DFT results

GaAs(110) + 0.7 O/nm² (adsorbed on the bare surface), 1.35 nm^2 surface supercell by r2SCAN+rVV10 (remark: a rebuilt layer, which a real surface needn't reach; from a provisional projection) → back-bond strength as mean ICOHP before modification, Ga–As bonds that stay intact at surface Ga bonding to 1 added O -5.27 eV, mean ICOHP of remaining gallium–arsenic back bonds after the modification at surface Ga attached to 1 added O -4.51 eV